Computed values

V4BeSiSb2 (I4/mcm); r2SCAN meta-GGA; ΔHf: -0.2 eV/atom
PtSnF8 (C2/c); r2SCAN meta-GGA; ΔHf: -2.0 eV/atom
CrBr2 (I41/a); r2SCAN+U+rVV10; ΔHf: -0.9 eV/atom [observed: CrBr2 (monoclinic, C2/m): formation enthalpy = -302.1 kJ/mol (298 K)]
Mn3Rh4As (Im-3m); r2SCAN+rVV10; ΔHf: -0.5 eV/atom
Cs3W2Cl9 (R3m); r2SCAN+U+rVV10; ΔHf: -1.7 eV/atom [observed: Cs3W2Cl9 (phase not stated): formation enthalpy = -2507 kJ/mol (298 K, combustion and solution calorimetry)]
Mg2AlTaO6 (R3); HSE06 hybrid DFT; ΔHf: -3.0 eV/atom
MnSnF4 (I41md); r2SCAN+U+rVV10; ΔHf: -2.6 eV/atom
BaHgO2 (P-31m); r2SCAN meta-GGA; ΔHf: -1.7 eV/atom